Simulation summary

[PBEsol on r²SCAN+rVV10 geometries] a free-standing (011) film of 5 cation layers cut from polar orthorhombic (Pmn21) HfO2, indexed on a 3.4 × 5.1 × 3.8 Å cell, 1×2 cell, with 1 × (O²⁻ added on the positive face and O²⁻ taken off on the negative face) per 87 Å² cell (remark: not checked against measurements): bulk energy difference ΔE, parent phase minus monoclinic (P21/c) phase = 115.1 meV per cation
[r²SCAN on r²SCAN+rVV10 geometries] slab model of the tetragonal ZrO2 (100) surface (P42/nmc, free-standing, 6 cation layers), orientation given in the axes of a 3.6 × 3.6 × 5.2 Å cell, both faces clean (remark: not checked against measurements): bulk energy difference ΔE, parent phase minus monoclinic (P21/c) phase = 79.8 meV per cation
[one-shot HSE06 on r²SCAN+rVV10 orbitals and geometries] Pca2_1 Hf0.5Zr0.5O2 (011) slab in vacuum (8 cation layers), [001] polar axis, alternating Hf/Zr cation planes, OH⁻ adsorption on the positive face and H⁺ adsorption on the negative face, 1 of each per 75 Å² (1×2) cell (remark: not checked against measurements): bulk energy difference ΔE, parent phase minus monoclinic (P21/c) phase = 66.1 meV per cation